NbTaO5 [Cm] by GGA-PBEsol → calculated band gap 2.1 eV
rhombohedral Pb3P2O8 by PBE0@PBE → calculated band gap 5.3 eV